DFT results

Ga2B (space group P2) by r²SCAN => net spin moment 0.00 μB per atom
BeTi2O5 (space group Cmcm) by HSE06 => net spin moment 0.00 μB per atom